Simulation summary

| Compound | Space group | Case | Theory | Remark | Result |
|---|---|---|---|---|---|
| Ni4FeRu3 | R-3m | Co substituting for Ni (next to 6 Ni and 6 Ru), 6.25% Co | PBE | - | density of states N(E) averaged over approximately E_F ± 0.4 eV 1.419 states/eV per atom; spin polarization P close to the Fermi level -12.98 %; cell spin magnetic moment 18.84 μ_B; maximum site-projected spin moment 2.601 μ_B |
| Pt2Pb7Sn | #8 | Sb_Pb defect (site 5 of 5), 14.3% Sb substitution | PBE | - | density of states N(E) averaged over approximately E_F ± 0.4 eV 0.497 states/eV per atom |
| BaAl2P2 | P63/mmc | - | PBE | - | density of states N(E) averaged over approximately E_F ± 0.4 eV 0.101 states/eV per atom |
| W3Ru3Al2Si | P-6 | - | r2SCAN | - | density of states N(E) averaged over approximately E_F ± 0.4 eV 0.703 states/eV per atom |
| Ti2CSi | #25 | neutral v_Ti defect (12-fold site), +0.8% biaxial strain in the (001) plane of the ordered structure, 32-atom supercell | PBEsol | - | density of states N(E) averaged over approximately E_F ± 0.4 eV 0.651 states/eV per atom |
| Ca2Y2CAs2 | P-6m2 | P substituting for C, 1 in 4 | PBEsol | doubtful | density of states N(E) averaged over approximately E_F ± 0.4 eV 0.241 states/eV per atom |
| CsScCl3 | #194 | - | TPSS | - | density of states N(E) averaged over approximately E_F ± 0.4 eV 0.331 states/eV per atom |
| HfZrCN | R3m | - | rev-vdW-DF2 | - | density of states N(E) averaged over approximately E_F ± 0.4 eV 0.242 states/eV per atom |
| Sn2In2Se5 | #8 | - | PBEsol | - | density of states N(E) averaged over approximately E_F ± 0.4 eV 0.289 states/eV per atom |
| Au2InSnSb2 | R3m | - | PBE | - | density of states N(E) averaged over approximately E_F ± 0.4 eV 0.421 states/eV per atom |
| Sr2TiVO6 | #123 | - | PBE | - | density of states N(E) averaged over approximately E_F ± 0.4 eV 0.237 states/eV per atom; spin polarization P close to the Fermi level 66.54 % |
| TaNbCN | #156 | S_N defect, 1/9 substitution | r2SCAN | - | density of states N(E) averaged over approximately E_F ± 0.4 eV 0.459 states/eV per atom |
| NbSSe | - | isolated sheet | r2SCAN+rVV10 | - | density of states N(E) averaged over approximately E_F ± 0.4 eV 0.694 states/eV per atom |
| ordered Al3Si0.5Ge0.5 | #187 | - | PBEsol | - | density of states N(E) averaged over approximately E_F ± 0.4 eV 0.445 states/eV per atom |
| Ba2LaCu2TaO8 | #123 | neutral Ta_Cu defect, cell size N_atoms = 28 | PBEsol | - | density of states N(E) averaged over approximately E_F ± 0.4 eV 0.117 states/eV per atom |
| TaVO4 | Cmmm | - | PBE | - | density of states N(E) averaged over approximately E_F ± 0.4 eV 0.444 states/eV per atom; spin polarization P close to the Fermi level 96.65 %; maximum site-projected spin moment 2.051 μ_B |